6R-TaS₂, tin substituting for tantalum (Sn_Ta) (site 2 of 2), 1 of 8 replaced
functional: OFR2
density of states within about 0.4 eV of the Fermi level: 0.439 states/eV per atom

Ba₂AgSi (barium silver silicide), thin film exposing the (112̄0) face, thickness: approx. 9 Å, indexing: ordered cell, substitution: Cu for outermost Ag
functional: HSE06 hybrid DFT
magnetic moment: 0.00 μB/atom

ScIrO4 in P21/c
functional: DFT (PBEsol)
elastic Debye temperature: 453.2 K

Zr₂NiP₂ (zirconium nickel phosphide) in P6₃/mmc, (101̄0) slab, 13.0 Å thin film
functional: DFT-LDA
remark: doubtful: it includes the strain energy of another functional's geometry
surface energy: 2.56 J/m2